crystal  symmetry  case  functional  remark  QTAIM atomic charge [e]  minimum Si-Si distance [Å]  atomic moment μat [μ_B]
Si  Fd-3m  (211) surface, 18.9 Å slab, a cut that shares one atomic plane's atoms between the two sides, reconstructed in a cell of 3.85 × 18.84 Å, for the Si atom 1.53 Å below the outermost atom  DFT (r2SCAN)  may depend on the slab's thickness; the slab may have begun to change phase, so it may depend on the thickness  -0.04  2.332  0.02